First-principles data

formula & space group & system & theory & remark & density of states within about 0.4 eV of the Fermi energy [states/eV per atom] \\
\hline
ThGa2 & P6/mmm & Y substituting for Th, 1 in 8 & r2SCAN meta-GGA & doubtful & 0.261 \\